Simulation summary

r2SCAN predicts that an In atom (bonded to 5 O; 3.96 Å from the defect) at interstitial H (charge -1; as a hydroxyl; nearest metals In at 2.5 Å, In at 2.7 Å, In at 2.8 Å, In at 3.2 Å and In at 3.3 Å) in a-In–Ga–Zn–O with cation ratio In:Ga:Zn = 4:1:1 (remark: not checked against measurements; a learned potential made the glass; metals trap two of the electrons, and in HSE06 such forms are almost never as stable as charge +1; includes a lasting rearrangement of the glass; without the cell's charged background, about 0.2 eV higher per unit of positive charge; with the core hole its sign may differ) has an In 1s XPS binding energy shift (initial-state approximation) referenced to the mean of all In sites in the defect-free film of -0.07 eV and an initial-state ΔBE(In 1s) vs. the same atom without the defect of 0.05 eV.